Q: What does r²SCAN give for the Ru-doped Σ17(530)[001] symmetric tilt grain boundary in bcc Mo (substituted for Mo, areal solute concentration 1.15 atoms/nm²)?
A: The d_min(Ru-Mo) is 2.46 Å, the Bader charge q_B of the Ru impurity is -0.90 e and the extra boundary-normal displacement of the grains compared with the clean boundary (positive = expansion) is -0.02 Å.